{"compound": "KGeCl3", "space_group": "R-3", "method": "r2SCAN+rVV10", "maximum zone-center phonon frequency without the nonanalytic correction [cm⁻¹]": 305, "absolute Raman efficiency of the dominant line at wavenumbers greater than 50 cm⁻¹ [10⁻⁹ per cm and steradian]": 180.2, "differential Raman cross-section per unit volume summed over all non-LO lines above 50 cm⁻¹ [10⁻⁹ per cm and steradian]": 871.1, "area of the strongest Raman peak normalized to the total area above 50 cm⁻¹ (LO phonons omitted) [%]": 21}
{"compound": "Mo2InKO8", "space_group": "R-3", "method": "r2SCAN meta-GGA", "maximum zone-center phonon frequency without the nonanalytic correction [cm⁻¹]": 960, "position of the strongest Raman peak between 120 and 400 cm⁻¹ [cm⁻¹]": 376, "Raman efficiency of the most intense line between 120 and 400 cm⁻¹ [10⁻⁹ per cm and steradian]": 109.9, "total Raman efficiency S_tot in the 120–400 cm⁻¹ window without LO lines [10⁻⁹ per cm and steradian]": 372.0, "area of the most intense Raman band in the 120–400 cm⁻¹ range as a percentage of the full-spectrum area [%]": 17}